According to r2SCAN+rVV10, amorphous As19Se81 (remark: a learned potential made the glass; this method failed its lab check; its conductivities tend to be low) has an Allen–Feldman (AF) thermal conductivity at T = 300 K of 0.140 W m⁻¹ K⁻¹ and a heat diffusivity at 300 K of 0.107 mm²/s.